Computed values

intermediate in the gas-phase exchange of ligands between TiCl4 and BH3 to give TiHCl3 and BH2Cl, singlet, both breaking and forming bonds present
functional: ωB97X-D3(BJ)
Ti-Cl distance (bond that the reaction breaks): 2.49 Å
Ti-Cl Mayer bond order (bond that the reaction breaks): 0.48
B-H distance (bond that the reaction breaks): 1.25 Å
B-H Mayer bond order (bond that the reaction breaks): 0.70
Ti-H distance (bond that the reaction forms): 1.98 Å
Ti-H Mayer bond order (bond that the reaction forms): 0.26

gas-phase dissociation AsH2(NHtBu)⁺ → AsH(NHtBu)⁺ + H
functional: ωB97M-V//ωB97X-D3(BJ)
remark: not checked against measurements; the ion is at best metastable
dissociation energy at 0 K: 1.64 eV

Si–Br bond cleavage in SiH3-Br by H2O in aqueous solution, pure water, 3 explicit water molecules added, via the associative pathway
functional: DLPNO-CCSD(T)/CBS//B3LYP-D4 plus ωB97M-V/SMD solvation
remark: this method missed its lab check
Gibbs energy of the reactant complex relative to the separated reactants (25 °C): 22.9 kJ/mol
Gibbs energy of the intermediate relative to the separated reactants (adduct, 25 °C): 10.9 kJ/mol
Gibbs energy of the second transition state relative to the separated reactants (Si-Br breaks and H transfer, 25 °C): 21.7 kJ/mol
Gibbs energy of the product complex relative to the separated reactants (25 °C): -14.9 kJ/mol

Ga2O3 with an amorphous structure, O vacancy (charge +1; the missing O was bonded to 3 Ga; nearest metals Ga at 1.7 Å, Ga at 2.0 Å, Ga at 2.3 Å, Ga at 3.1 Å and Ga at 3.6 Å)
functional: LAK on r2SCAN geometries
remark: not checked against measurements; a learned potential made the glass; this form is never the stable one in HSE06
standard deviation of the whole ESR pattern from In, Ga and H hyperfine splittings: 79.3 mT
standard deviation of the whole ESR pattern from In, Ga and H hyperfine splittings (without the nucleus that adds most): 10.4 mT
participation ratio of the spin (as a share of a cell of about 180 atoms): 0.035